{"compound": "rock-salt ZrS", "space_group": "Fm-3m", "method": "r2SCAN, from the optical spectrum", "plasma energy of the free electrons [eV]": 9.05}
{"compound": "LiCu3S8", "space_group": "C2/m", "method": "r2SCAN, from the optical spectrum", "plasma energy of the free electrons [eV]": 4.07}
{"compound": "Sr3Pd3GeP2", "space_group": "P-6m2", "method": "r2SCAN+rVV10, from the optical spectrum", "plasma energy of the free electrons [eV]": 5.03}
{"compound": "SrYS2", "space_group": "R-3m", "method": "r2SCAN, from the optical spectrum", "plasma energy of the free electrons [eV]": 4.52}